{"formula": "α-cristobalite SiO2(101) with 2.4 trimethylsilyl-capped oxygen atoms and 2.4 OH groups per nm²", "case": "band of the umbrella of CH3 bonded to Si (12 modes per cell), A_cell = 1.6 nm²", "xc": "r2SCAN+rVV10", "remark": "such values missed their lab check in r2SCAN+rVV10; one of several forms of this termination", "harmonic wavenumber (intensity-weighted mean) [cm-1]": 1264, "harmonic wavenumber with D in place of H [cm-1]": 1007}
{"formula": "amorphous InGaZnO4 generated with a cooling rate of 270 K/ps", "case": "O atom (bonded to 1 In, 1 Ga and 2 Zn; 3.37 Å from the defect) at an O vacancy holding one H (charge -1; as H on metal; the missing O was bonded to 1 In, 1 Ga and 2 Zn; nearest metals Zn at 1.7 Å, Zn at 1.8 Å, Ga at 1.8 Å, In at 2.6 Å and Zn at 3.3 Å)", "xc": "r²SCAN", "remark": "not checked against measurements; a learned potential made the glass; it may ionize in a larger cell; metals trap two of the electrons, and in HSE06 such forms are almost never as stable as charge +1; without the cell's charged background, about 0.2 eV higher per unit of positive charge; with the core hole its sign may differ", "initial-state O 1s binding-energy shift (relative to its element's mean in the defect-free film) [eV]": 0.08, "initial-state O 1s binding-energy shift (relative to the same atom without the defect) [eV]": -0.26}
{"formula": "cubic Y2O3", "sg": "Ia-3", "case": "Cl on O's site, in its lowest form at each charge", "xc": "r²SCAN", "remark": "not checked against measurements", "relaxation volume (charge -1, Fermi level at the valence band top) [Å³]": 16.7, "relaxation volume (charge -1, Fermi level at the conduction band bottom) [Å³]": 12.4}
{"formula": "the reaction TiNF2* → TiF2* + N* on N/Ti-terminated TiN(100)", "xc": "harmonic transition-state theory on RPBE//rev-vdW-DF2", "log10 of the forward rate constant in s⁻¹ (200 °C)": -17.4, "log10 of the forward rate constant in s⁻¹ (300 °C)": -12.1, "log10 of the forward rate constant in s⁻¹ (400 °C)": -8.3, "log10 of the backward rate constant in s⁻¹ (300 °C, per site at unit coverages)": 10.9}